Compound	Space group	System	Functional	Remark	Anisotropic component (A∥ − A_iso)/2 of the ⁹¹Zr hyperfine tensor [MHz]
monoclinic ZrO2	P21/c	Ta on Zr's site next to interstitial O, charge 0, spin 1/2, about C1 symmetry, nucleus: Zr with 7 O at 2.06 to 2.30 Å, 3.12 Å from the atom with the most spin	PBEsol on HSE06 geometries	this charge is never the stable one; the isotropic part lacks core polarization	0.19